rhombohedral Rb2InBiI6 (R3, #146), 2 GPa
functional: DSH
computed band gap: 1.4 eV

ScCa2BiO6 (R3)
functional: M06-SX
computed band gap: 4.4 eV

BaPdP (P63/mmc)
functional: r²SCAN
remark: doubtful
resistivity from phonons at 300 K (along c): 526.8 μΩ cm

orthorhombic SrCaCo4Ge4 (Cmmm, #65)
functional: r²SCAN
remark: without LO-TO splitting
highest zone-center phonon frequency: 300 cm⁻¹

NbAu3 (Pmmn)
functional: PBEsol
density: 16.74 g/cm³
mean distance to the nearest neighbour: 2.790 Å
lattice constant a: 4.691 Å
lattice constant b: 6.036 Å
lattice constant c: 4.792 Å
mean distance from the Nb site to its 12 nearest neighbours: 2.881 Å

cubic Li3In (Fm-3m, #225), 3 GPa
functional: BEEF-vdW
lowest optical phonon at the zone centre (negative if imaginary): 247.5 cm⁻¹

tetragonal Cd4HgSeTe4 (I-4, #82), under uniaxial strain of +2.4% in the [110] direction
functional: Stillinger-Weber (force field)
remark: without LO-TO splitting
highest zone-center phonon frequency: 228 cm⁻¹

MgGaPO (Pca21)
functional: HSE06
computed band gap: 2.6 eV

In4SbPBi2 (I-4)
functional: vdW-DF3-opt2
computed band gap: 0.0 eV

rhombohedral LiSnAs (R-3m, #166)
functional: PBEsol
volume: 22 Å³ per atom

orthorhombic Rh2CdGa3 (Fmmm, #69)
functional: HSE06
elastic Debye temperature: 322.6 K

LiAlTe2 (P-3m1)
functional: PBEsol
mean electron effective mass: 0.26 electron masses

monoclinic ordered Mo0.5W0.5S3 (C2/m, #12)
functional: LDA
transverse speed of sound in a polycrystal: 3.055 km/s
elastic Debye temperature: 385.8 K

trigonal FeTaCSe2 (P3m1, #156)
functional: sX-LDA
volume: 15 Å³ per atom

Sn4Cd2SeTe5 (P3m1), on the lattice of Sn4Ge2SeTe5
functional: LDA
density of states within about 0.4 eV of the Fermi level: 0.226 states/eV per atom

rhombohedral Hf2VC2 (R-3m, #166)
functional: HSE06
lowest optical phonon at the zone centre (negative if imaginary): 65.66 cm⁻¹

Cs2KOI (P4/mmm)
functional: r2SCAN+D4
hole mass (harmonic mean over directions): 1.016 m_e
highest zone-centre vibration of the computed cell: 193.3 cm⁻¹

tetragonal PdAuZn (I4mm, #107)
functional: r2SCAN-L
formation energy: -0.3 eV per atom

tetragonal CsMg4PAs2 (P4/mmm, #123), ε_biax = +2% in the (100) plane
functional: r²SCAN
computed band gap: 1.7 eV

tetragonal LaTi2PdIr (I4mm, #107)
functional: PBEsol
formation energy: -0.6 eV per atom

monoclinic Ca2InSbO6 (C2/m, #12), ε_biax = +1.6% in the (100) plane
functional: PBEsol
mean electronic relative permittivity: 4.392
long-wavelength refractive index (mean over directions): 2.096

cubic Sr2AuAs (Fm-3m, #225)
functional: PET-OMAD-S (machine-learned potential)
shear modulus (Hill average): 27.57 GPa
Young's modulus (Hill average): 68.76 GPa
elastic constant C11: 97.92 GPa
elastic constant C12: 18.99 GPa
elastic constant C44: 21.61 GPa
Poisson's ratio (Hill average): 0.247

tetragonal ordered Hg0.5Zn0.5Se (I-42d, #122)
functional: PET-OMAD-S (machine-learned potential)
volume: 25 Å³ per atom

orthorhombic In2S3 (Imm2, #44), under uniaxial strain of +2% in the [100] direction
functional: r²SCAN
energy relative to the unstrained cell: 1.984 meV/atom
uniaxial stress, positive in tension: 1.205 GPa

Ti4TaAg3 (P4/mmm)
functional: HSE06
lowest optical phonon at the zone centre (negative if imaginary): 47.93 cm⁻¹

Pb2BO3Br (P321)
functional: PBEsol
lowest optical phonon at the zone centre (negative if imaginary): 62.12 cm⁻¹
mean electronic relative permittivity: 4.475
mean lattice thermal conductivity at 300 K: 0.826 W/(m K)
lattice thermal conductivity across the c axis at 300 K: 0.969 W/(m K)
lattice thermal conductivity along the c axis at 300 K: 0.541 W/(m K)
mean lattice thermal conductivity at 300 K with a single isotope of each element: 0.838 W/(m K)

Sc2Ru3Ir (R-3m)
functional: HSE06
formation energy: -0.5 eV per atom

tetragonal NbRuAl2 (P4/mmm, #123)
functional: MACE-MPA-0 (machine-learned potential)
lowest optical phonon at the zone centre (negative if imaginary): 115.0 cm⁻¹

rhombohedral ordered Ge0.7Si0.3 (R3m, #160), ε_biax = +2.4% in the (11-20) plane
functional: r²SCAN
volume: 23 Å³ per atom

tetragonal ScGaAlN3 (I4mm, #107)
functional: r²SCAN
remark: doubtful
mean electron effective mass: 0.31 electron masses

orthorhombic Mg2LaYSc2Pt4 (C222, #21)
functional: HSE06
formation energy: -1.1 eV per atom

rhombohedral Ni3C, +2.4% biaxial strain in (0001), no Poisson relaxation
functional: HSE06
remark: without LO-TO splitting
highest zone-center phonon frequency: 672 cm⁻¹